First-principles data

Formula  Space group  Method  Cell volume per atom [Å³ per atom]
tantalum tungsten oxide TaWO4  Pmmm, No. 47  GGA-PBEsol  11